Within r2SCAN meta-GGA, AgSr₂ (Pnnm) is found to have a near-Fermi-level density of states (DOS, window half-width ≈ 0.2 eV) of 0.685 states/eV per atom. Within EAM (force field), AlCuNiTi (F4̄3m) (at 12 GPa) (remark: without LO-TO splitting) is found to have a top zone-centre optical mode of 306 cm⁻¹.